We ran revTPSS on hexagonal TiAu<sub>5</sub> (space group P-62m, hexagonal) (constrained to the ScAu<sub>5</sub> lattice) (remark: doubtful: the average over energy may be far from the value at the Fermi level itself, and can even change the other way) and found that its DOS within ~0.2 eV of E<sub>F</sub> is 0.689 states/eV per atom.
We ran DFT-HSE06 on mohite (Cu<sub>2</sub>SnS<sub>3</sub>) (uniaxial [001] strain of +0.5%) and found that its calculated electronic band gap is 0.54 eV.
When cubic Ca<sub>6</sub>HfSe<sub>2</sub>S<sub>6</sub> (space group Fm-3m, cubic) is calculated with DFT-PBEsol, the B<sub>0</sub> is 52 GPa.
We ran evGW0@r2SCAN on triclinic TeICl (space group P1, triclinic) and found that its calculated electronic band gap is 1.70 eV.
We ran HSE12s on half-Heusler HfPdSn (space group F-43m) and found that its calculated electronic band gap is 0.42 eV.
When rhombohedral AgAlF<sub>6</sub> (space group R-3, rhombohedral) is calculated with SOGGA11, the E<sub>form</sub> is -1.97 eV per atom.
We ran DFT-r2SCAN on orthorhombic Nb<sub>5</sub>Ir (space group Cmmm, orthorhombic) (constrained to the V<sub>5</sub>Ir lattice) (remark: without LO-TO splitting) and found that its highest optical phonon frequency at Γ is 361 cm-1.
When rhombohedral Ga<sub>2</sub>Al<sub>5</sub>P<sub>4</sub>As<sub>3</sub> (space group R3m, rhombohedral) is calculated with PET-OMat-S (machine-learned potential), the E<sub>form</sub> is -0.51 eV per atom.
We ran MS2 on trigonal CsScGeBr<sub>6</sub> (space group P312, trigonal) (4 GPa) and found that its atomic volume is 31.6 Å³ per atom.
We ran evGW@r2SCAN on α-LiAlO2 (space group R-3m) and found that its calculated electronic band gap is 10.48 eV.
We ran DFT (LDA) on tetragonal NiCu<sub>4</sub>Al<sub>5</sub> (space group P4/mmm, tetragonal) (remark: doubtful: it includes the strain energy of another functional's geometry) and found that its E<sub>form</sub> is -0.30 eV per atom.
When cubic Ni<sub>4</sub>In<sub>5</sub>Sn<sub>3</sub> (space group P-43m, cubic) is calculated with DFT-r2SCAN (remark: doubtful: the k-mesh, or the interpolation on it, may be too coarse), the DOS within ~0.4 eV of E<sub>F</sub> is 0.439 states/eV per atom.
We ran r2SCAN-L on orthorhombic Lu<sub>3</sub>GeSe<sub>2</sub> (space group Immm, orthorhombic) and found that its DOS within ~0.2 eV of E<sub>F</sub> is 0.262 states/eV per atom.
We ran DFT-r2SCAN on orthorhombic SrCd<sub>2</sub>O<sub>3</sub> (space group Immm, orthorhombic) (constrained to the SrZn<sub>2</sub>O<sub>3</sub> lattice) and found that its softest optical mode frequency at q = 0 (negative if unstable) is -210.1 cm-1, its average electronic part of the relative permittivity is 4.621 and its n<sub>∞</sub> (orientational average) is 2.150.
We ran DFT-PBEsol on KTlInBr3 (space group Imm2) and found that its average electronic part of the relative permittivity is 4.628 and its n<sub>∞</sub> (orientational average) is 2.151.
We ran rVV10 on monoclinic SO<sub>3</sub> (space group P2<sub>1</sub>/c, monoclinic) (shear strain of +1.5% between the [001] and [010] directions) and found that its softest optical mode frequency at q = 0 (negative if unstable) is 47.09 cm-1.